Computed values

| Compound | Symmetry | Case | Method | Ir isomer shift relative to Ir metal [mm/s] |
|---|---|---|---|---|
| Mn2IrO6 | Pnnm | 193Ir Mössbauer spectrum | DFT-r2SCAN | -0.49 |
| Au3Ir2Zr3 | P-62m, No. 189 | Mössbauer signal from 193Ir nuclei | DFT-r2SCAN | 1.73 |
| Co3Ir | Pmmn | 193Ir Mössbauer spectrum | DFT-r2SCAN | 0.74 |
| CoGe2IrSr | I-4m2, No. 119 | Mössbauer signal from 193Ir nuclei | DFT-r2SCAN | -0.09 |
| Ir2LaScTa | I-4m2, No. 119 | Mössbauer signal from 193Ir nuclei | DFT-r2SCAN | 2.64 |
| CaIrLa2O6 | P2_1/c, No. 14 | Mössbauer signal from 193Ir nuclei | DFT-r2SCAN | -1.05 |
| HfTi2NiIr2Al3 | Amm2 | 193Ir Mössbauer spectrum | DFT-r2SCAN | 1.47 |
| CuGa2Ir4Ni | P4/mmm, No. 123 | Mössbauer signal from 193Ir nuclei | DFT-r2SCAN | -0.98 |
| Ir2RhSn2Y3Zn | Amm2, No. 38 | Mössbauer signal from 193Ir nuclei | DFT-r2SCAN | 1.30 |
| Ba2IrZn3Sn4 | P-4m2 | 193Ir Mössbauer spectrum | DFT-r2SCAN | -0.58 |
| MgHfCoIr | F-43m | 193Ir Mössbauer spectrum | DFT-r2SCAN | 1.51 |
| Ba2RhIrZn6 | R-3m | 193Ir Mössbauer spectrum | DFT-r2SCAN | 0.52 |